Simulation summary

HfVO4 (P2/c) by DFT-HSE06 -> theoretical smallest direct band-gap energy E_g,dir 2.93 eV, density ρ 7.95 g/cm3, energy relative to competing phases 22 meV atom⁻¹
As4Se3 (Pnma) by DFT-HSE06 -> theoretical smallest direct band-gap energy E_g,dir 2.03 eV